Calculated properties

Calculations on O12Se2Ta3Tl (#164) with DFT (r2SCAN) yield a me* of 1.20 m_e.